Calculated properties

We ran HSE06 on r2SCAN geometries on a Ga atom (bonded to 4 O; 3.85 Å from the defect) at interstitial H (charge -1; as H on metal; nearest metals Zn at 1.7 Å, Ga at 1.8 Å, Zn at 2.6 Å, Ga at 2.7 Å and Zn at 2.7 Å) in gallium zinc oxide (amorphous, 1 Ga per 1 Zn) (remark: such values missed their lab check; a learned potential made the glass; usually not the lowest form at this charge) and found that its gallium-71 quadrupolar coupling C_Q is 13.5 MHz.
When a Ga atom (bonded to 5 O; 3.81 Å from the defect) at interstitial H (charge -1; as a hydroxyl; nearest metals Ga at 2.5 Å, Zn at 2.5 Å, Ga at 2.5 Å, Ga at 2.7 Å and Ga at 2.8 Å) in amorphous Ga-Zn oxide (Ga:Zn = 2:1) is calculated with LAK on r2SCAN geometries (remark: such values missed their lab check; a learned potential made the glass; metals trap two of the electrons; the sign means little, as η is near 1), the gallium-71 quadrupolar coupling C_Q is 18.2 MHz.
We ran HSE06 on r2SCAN geometries on a Ga atom (neighbours O at 1.82, 1.86, 1.87 and 1.93 Å; nearest metal Ga at 2.88 Å; 2.46 Å from the defect) at interstitial H (charge +1; as a hydroxyl; nearest metals Ga at 2.5 Å, In at 2.6 Å, Ga at 2.6 Å, Ga at 2.7 Å and In at 2.8 Å) in indium gallium oxide (amorphous, 1 In per 5 Ga) (remark: such values missed their lab check; a learned potential made the glass) and found that its gallium-71 quadrupolar coupling C_Q is 23.1 MHz and its ηQ is 0.09.
When a Ga atom (bonded to 4 O; 3.32 Å from the defect) at interstitial H (charge +1; as a hydroxyl; nearest metals Ga at 2.3 Å, Ga at 2.3 Å, Ga at 2.5 Å, Ga at 3.3 Å and Ga at 3.3 Å) in gallium zinc oxide (amorphous, 5 Ga per 1 Zn) is calculated with HSE06 on r2SCAN geometries (remark: such values missed their lab check; a learned potential made the glass), the gallium-71 quadrupolar coupling C_Q is 38.1 MHz.
When a Ga atom (bonded to 4 O; 3.19 Å from the defect) at interstitial H (charge +1; as a hydroxyl; nearest metals Zn at 2.4 Å, Zn at 2.4 Å, Zn at 2.4 Å, Ga at 2.6 Å and Zn at 2.8 Å) in amorphous Ga-Zn oxide (Ga:Zn = 1:2) is calculated with LAK on r2SCAN geometries (remark: such values missed their lab check; a learned potential made the glass; includes a lasting rearrangement of the glass), the gallium-71 quadrupolar coupling C_Q is -19.0 MHz.
We ran r²SCAN on a Ga atom (bonded to 5 O at 1.89 to 2.02 Å) in amorphous multicomponent oxide with In, Ga and Zn cations in a mole ratio of 1:4:1 (defect-free, quenched sample 3) (remark: such values missed their lab check; a learned potential made the glass) and found that its gallium-71 quadrupolar coupling C_Q is -12.3 MHz and its ηQ is 0.41.
We ran r²SCAN on a Ga atom (neighbours O at 1.91, 1.92, 1.94 and 2.08 Å; H at 1.65 Å; nearest metal In at 3.15 Å; 1.65 Å from the defect) at an O vacancy holding one H (charge -1; as H on metal; the missing O was bonded to 1 In and 2 Ga; nearest metals Ga at 1.8 Å, Ga at 2.0 Å, In at 2.4 Å, Ga at 2.8 Å and In at 3.1 Å) in indium gallium oxide (amorphous, 2 In per 1 Ga) (remark: such values missed their lab check; a learned potential made the glass; it may ionize in a larger cell; metals trap two of the electrons, and in HSE06 such forms are almost never as stable as charge +1) and found that its gallium-71 quadrupolar coupling C_Q is 14.9 MHz and its ηQ is 0.82.
We ran LAK on r2SCAN geometries on a Ga atom (bonded to 4 O; 3.04 Å from the defect) at interstitial H (charge -1; as a hydroxyl; nearest metals Zn at 2.4 Å, Ga at 2.6 Å, In at 2.7 Å, In at 2.8 Å and Ga at 3.0 Å) in amorphous multicomponent oxide with In, Ga and Zn cations in a mole ratio of 2:3:1 (remark: such values missed their lab check; a learned potential made the glass; it may ionize in a larger cell; metals trap two of the electrons, and in HSE06 such forms are almost never as stable as charge +1) and found that its gallium-71 quadrupolar coupling C_Q is 24.2 MHz.
We ran LAK on r2SCAN geometries on a Ga atom (bonded to 4 O; 3.03 Å from the defect) at an O vacancy holding one H (charge +1; as H on metal; the missing O was bonded to 2 In, 1 Ga and 1 Zn; nearest metals In at 2.0 Å, Zn at 2.1 Å, In at 2.4 Å, Ga at 3.0 Å and Ga at 3.3 Å) in amorphous multicomponent oxide with In, Ga and Zn cations in a mole ratio of 1:3:2 (remark: such values missed their lab check; a learned potential made the glass) and found that its gallium-71 quadrupolar coupling C_Q is 43.5 MHz.
We ran LAK on r2SCAN geometries on a Ga atom (bonded to 5 O; 2.88 Å from the defect) at interstitial H (charge -1; as H on metal; nearest metals Ga at 1.6 Å, Ga at 1.9 Å, Ga at 2.9 Å, Ga at 3.0 Å and Ga at 3.4 Å) in amorphous Ga2O3 (remark: such values missed their lab check; a learned potential made the glass; usually not the lowest form at this charge; includes a lasting rearrangement of the glass) and found that its gallium-71 quadrupolar coupling C_Q is -10.0 MHz.
We ran r²SCAN on a Ga atom (bonded to 4 O at 1.82 to 1.91 Å) in amorphous multicomponent oxide with In, Ga and Zn cations in a mole ratio of 1:2:1 (defect-free, quenched sample 8) (remark: such values missed their lab check; a learned potential made the glass; the sign means little, as η is near 1) and found that its gallium-71 quadrupolar coupling C_Q is -9.9 MHz and its ηQ is 0.92.